Calculated properties

According to r2SCAN, Mo5Si3 (I4/mcm) (W5Si3-type structure, in tension along [001], other stresses relaxed) (remark: past the first instability in r2SCAN) has a volume strain εV in tension at ε = 10% of 5.4 %, a volume strain εV in tension at ε = 12.5% of 6.7 %, a volume strain εV in tension at ε = 15% of 7.9 %, a volume strain εV in tension at ε = 17.5% of 9.2 %, a volume strain εV in tension at ε = 20% of 10.6 % and a volume strain εV in tension at ε = 22.5% of 12.0 %.
At the r²SCAN+rVV10 level, the reaction Al* + F* + H(Me2amd)(g) → Al(Me2amd)* + HF(g) (Me2amd = N,N'-dimethylacetamidinate) at a top Al atom (originally bonded to 6 F) on alpha-AlF3 (01-12), 6-fold coordinated site (1.92 nm² supercell) (remark: not checked against measurements) shows a reaction energy of the ligand's uptake of -0.95 eV.